crystal	symmetry	system	method	remark	M_tot per cell [μ_B]	largest local spin magnetic moment μ_spin [μ_B]
Ba3Sb2P	P-62m	Sn-for-Sb substitution (Sn_Sb), 25% Sn doping	GGA-PBEsol	doubtful: the moment doesn't fit the electron count, so bands are partly filled on this k-mesh	0.888	0.187